## amorphous Al2O3 with 7.2 OH per nm², reaction O-[C6H15Si]* + MoCl5 → O-MoCl4* + [C6H15Si]Cl at a full inhibitor layer of butyl(dimethylamino)dimethylsilane (bound by SiMe2(nBu)(NMe2) + H* → SiC6H15* + C2H7N; 2.7 per nm²), 1.11 nm² cell
rev-vdW-DF2//r²SCAN+rVV10 results
remark: not checked against measurements; an unconfirmed saddle; one patch of a glass that a learned potential made; the slab has a lower form
apparent activation energy relative to the separated reactants: 1.22 eV
ΔE‡ (from the adsorbed state): 1.79 eV

## gas-phase silylation Ir(EtCp)(chd) + SiH4 → Ir(SiH3)(chd) + EtCpH, EtCpH: 1-ethylcyclopentadiene, chd: 1,3-cyclohexadiene
transition-state theory with Eckart tunneling on r²SCAN-D4//ωB97X-D3(BJ) results
remark: not checked against measurements; in ωB97M-V at 300 °C it's limited by the products' separation, so only an upper bound; part of the path wasn't followed, so the barrier may be higher
decadic logarithm of the reaction rate constant in cm³ per molecule per second at 100 °C in the high-pressure limit: -33.5
decadic logarithm of the reaction rate constant in cm³ per molecule per second at 200 °C in the high-pressure limit: -27.7
decadic logarithm of the reaction rate constant in cm³ per molecule per second at 300 °C in the high-pressure limit: -24.0
decadic logarithm of the reaction rate constant in cm³ per molecule per second at 400 °C in the high-pressure limit: -21.4

## H* + MoOCl<sub>4</sub>* → HCl* + MoOCl<sub>3</sub>* on Si-terminated Mo<sub>3</sub>Si(110)
harmonic transition-state theory on RPBE//rev-vdW-DF2 results
remark: the saddle is only one stage's, and another may be higher; DFT didn't follow the whole path
log10 of the forward rate constant in s⁻¹ at 200 °C, per site at unit coverages: 6.0
log10 of the forward rate constant in s⁻¹ at 300 °C, per site at unit coverages: 7.5
log10 of the forward rate constant in s⁻¹ at 400 °C, per site at unit coverages: 8.5
log10(k<sub>rev</sub>/s⁻¹) at 300 °C, per site at unit coverages: 10.7

## glassy InGaZnO<sub>4</sub>, Ga atom (bonded to 4 O at 1.86 to 1.93 Å), pristine, quenched model 4
r²SCAN with semicore states results
remark: such values missed their lab check; a learned potential made the glass
nuclear quadrupole coupling constant C_Q of ⁷¹Ga: 15.4 MHz

## bare (110) face of molybdenum, reaction MoOCl4 → MoCl4* + O* at a full inhibitor layer of 3-hexyne (bound by hexyne → C6H9* + ½ H2; 3.3 per nm²), A = 1.54 nm², P = 10 Pa
transition-state theory on optB88-vdW//r²SCAN+rVV10 results
remark: not checked against measurements; from a constrained structure, not a true saddle; the adsorbed precursor is ionized, so this holds only at about one per cell; with estimated vibrations
decadic logarithm of the rate coefficient in s⁻¹ for reaction out of the adsorbed state at 400 °C: 9.9
log10 of the forward rate per site in s⁻¹ at 400 °C, ignoring the reverse reaction: 4.1

## wurtzite GaN, N<sub>i</sub>–Al<sub>Ga</sub> complex, charge 0, spin 1/2, about C1 symmetry, nucleus: Al with 5 N at 1.85 to 2.15 Å, part of the defect, 1.85 Å from the atom with the most spin
DD-PBE0 on HSE06 geometries results
²⁷Al quadrupolar coupling constant: 9.51 MHz
atomic spin population (Voronoi partitioning): 0.008 electrons

## zinc-blende BP, Co<sub>B</sub> defect
DD-RSH-CAM results
remark: this method missed its lab check
q<sub>max</sub> (stable charge states): 1 e
lowest value of q among the stable charge states: -1 e

## aqueous protolytic equilibrium [Fe(C<sub>2</sub>H<sub>3</sub>O<sub>2</sub>)(H<sub>2</sub>O)<sub>5</sub>]²⁺ ⇄ [Fe(C<sub>2</sub>H<sub>3</sub>O<sub>2</sub>)(OH)(H<sub>2</sub>O)<sub>4</sub>]⁺ + H⁺, ligand, in any protonation state: acetate
r²SCAN-D4/SMD//B3LYP-D4 with no outer waters and a literature proton hydration energy results
remark: the same calculation in ωB97M-V/SMD missed its lab check; the method's mean absolute error on like measurements is 4.0 log units
pKa (25 °C): -1.9

## bare (0001) face of ruthenium, reaction Hf(MeCp)2Me(OMe) → C14H19HfO* + H* (by C-H scission; Hf(MeCp)2Me(OMe) = methoxo(methyl)bis(methylcyclopentadienyl)hafnium) at a full inhibitor layer of acetic acid (bound by AcOH → C2H3O2* + ½ H2; 7.6 per nm²), A = 1.57 nm², P = 10 Pa
transition-state theory on optB88-vdW//r²SCAN+rVV10 results
remark: not checked against measurements; from a constrained structure, not a true saddle; the inhibitors move aside, over an unknown barrier; with estimated vibrations
Arrhenius E<sub>a</sub> of the reaction from the adsorbed state at 250 °C: 4.30 eV
decadic logarithm of the rate coefficient in s⁻¹ for reaction out of the adsorbed state at 250 °C: -30.9
log10 of the probability of reaction per gas-surface collision at 250 °C: -43.1

## zinc-blende GeSi, Zn<sub>Ge</sub> defect
DD-RSH-CAM results
remark: may be too deep
(−1/0) level relative to the valence band maximum: 0.33 eV
(−1/0) level's depth below the conduction band minimum: 0.68 eV
(−2/−1) level relative to the valence band maximum: 0.61 eV
(−2/−1) level's depth below the conduction band minimum: 0.40 eV

## clean (2×1)-reconstructed Si<sub>0.75</sub>Ge<sub>0.25</sub>(001) under −1.0% epitaxial strain, matched to Si, reaction AsH3(g) → AsH2* + H* (dissociative adsorption) at the two atoms of one dimer (bare Ge and bare Ge), 2.36 nm² supercell
HSE06-D3(BJ)//r²SCAN+rVV10 results
remark: not checked against measurements; one random arrangement of the alloy
energy of reaction, from isolated reactants to product: -1.89 eV

## amorphous ternary oxide containing gallium and zinc in a mole ratio of 1 to 2, H atom (neighbours Zn at 1.81 Å (which has 4 O); nearest O at 2.17 and 2.25 Å) with the most spin in its sphere at interstitial H (charge 0; as H on metal; nearest metals Zn at 1.8 Å, Zn at 2.3 Å, Zn at 2.4 Å, Ga at 2.7 Å and Ga at 2.8 Å)
HSE06 on r²SCAN geometries results
remark: a learned potential made the glass; the structure isn't a minimum in HSE06; this form is never the stable one in HSE06
local s spin magnetization inside the PAW sphere: 0.275 electrons

## the intermediate in the aqueous cleavage of the Al-Sb bond of Al(OH)2(H2O)-SbH2 (a cluster model of AlSb) by OH⁻, 3 further explicit waters, etchant at 1 mol/L, hydrolysis; at this point: with the bond broken and no new group other than water on the metal
ωB97M-V/SMD//B3LYP-D4 results
partial charge on the central Al from IAO population analysis: 1.54 e
IAO atomic charge on the departing Sb atom: -0.53 e

## (0001) surface of β-Si<sub>3</sub>N<sub>4</sub> bearing 6.0 NH<sub>2</sub> and 6.0 NH per square nanometer, band of the rock of CH3 bonded to Si (the highest in wavenumber of 3 such; 3 modes per cell) at the reacting site after the step N-H* + SiMe3Cl → N-SiMe3* + HCl, 1.5 nm² surface cell
rev-vdW-DF2 results
remark: such values missed their lab check in r2SCAN+rVV10; the product may have lower forms
mean harmonic wavenumber weighted by IR intensity: 843 cm-1

## clean TiN(100), ordered monolayer of the thiol C12H10S (R-SH → RS* + ½ H2, R = biphenyl-4-yl), molecular coverage 4.48 nm⁻², 2 per periodic cell
rev-vdW-DF2 results
remark: this kind of calculation missed its lab check
SAM thickness (uncoated surface's top atom to molecules' top atom, H atoms excluded): 9.7 angstrom

## aqueous GeH(GeH<sub>3</sub>)<sub>2</sub>–H + H2O reaction (Ge–H cleavage, germanium cluster model), extra explicit H2O: 3, medium: pure water, mechanism: direct with no adduct
ωB97M-V/SMD//B3LYP-D4 results
remark: this method missed its lab check
ΔE<sub>elec</sub> of the reactant complex vs. separated reactants: -24.0 kJ/mol
electronic energy of the transition state relative to the separated reactants (Ge-O forms, Ge-H breaks and 4 H transfers): 150.5 kJ/mol
electronic energy of the product complex relative to the isolated reactants: -2.9 kJ/mol